Computed values

1. VB [I41/amd]: HISS density of states within about 0.2 eV of the Fermi level 0.237 states/eV per atom
2. InZn3O4 [I-42m]: PBEsol elastic constant C33 155.0 GPa, elastic constant C44 45.78 GPa, Poisson's ratio (Hill average) 0.382, longitudinal speed of sound in a polycrystal 5.372 km/s, transverse speed of sound in a polycrystal 2.349 km/s, elastic Debye temperature 336.0 K
3. ZrLu2Mg2 [I4/mmm]: HSE06 energy of formation -0.04 eV per atom
4. Ru3Pt [Pm-3m], in the unit cell of PtCu3: r2SCAN density of states within about 0.2 eV of the Fermi level 0.815 states/eV per atom, mean Fermi velocity 7.343 10⁵ m/s, Drude plasma energy (mean over directions) 10.05 eV, resistivity times mean free path, ρλ (mean over directions) 3.786 10⁻¹⁶ Ω m²
5. HgCd2S2Te [P3m1]: SG4 energy of formation -0.34 eV per atom
6. Al2SSe2 [Cc]: r2SCAN theoretical smallest direct gap 3.247 eV
7. Na3H2F [P-3m1]: LDA theoretical band gap 3.31 eV
8. PtPdSrBaH8 [Cm]: optB88-vdW hole mass (harmonic mean over directions) 0.746 m_e, energy of mixing from Ba2PdPtH8 and Sr2PdPtH8 in the C2/m structure 2.450 meV/atom